Calculations on the antipolar Pbca phase of Hf0.5Zr0.5O2 with Y substituted on 12.5% of the cation sites and 3.12% of the O sites vacant for charge compensation (clamped to the polar phase's (001) plane at 0% biaxial strain, in its own lowest orientation, one quasi-random Hf14Zr14Y4O62 cell) with r2SCAN+rVV10 (remark: not checked against measurements) yield a total energy relative to the ferroelectric orthorhombic (Pca2_1) film of -1.5 meV per formula unit. Calculations on the antipolar Pbca phase of ZrO2 with Ca substituted on 6.25% of the cation sites and 3.12% of the O sites vacant for charge compensation (clamped to the polar phase's (001) plane at 0% biaxial strain, in its own lowest orientation, one quasi-random Zr30Ca2O62 cell) with r2SCAN (remark: not checked against measurements; the polar phase is strongly distorted) yield a total energy relative to the ferroelectric orthorhombic (Pca2_1) film of -6.1 meV per formula unit. Calculations on polar orthorhombic (Pca21) HfO2 with Y on 6.25% of the cation sites and Nb on 6.25% of the cation sites (clamped to the polar phase's (001) plane at -2% biaxial strain, in its own lowest orientation, one quasi-random Hf28Y2Nb2O64 cell) with r2SCAN (remark: not checked against measurements) yield a total energy relative to the ferroelectric orthorhombic (Pca2_1) film of -21.5 meV per formula unit. Calculations on the antipolar Pbca phase of HfO2 with La substituted on 6.25% of the cation sites and 1.56% of the O sites vacant for charge compensation (clamped to the polar phase's (111) plane at -2% biaxial strain, in its own lowest orientation, one quasi-random Hf30La2O63 cell) with HSE06 on r2SCAN+rVV10 geometries (remark: not checked against measurements) yield a total energy relative to the ferroelectric orthorhombic (Pca2_1) film of -1.8 meV per formula unit.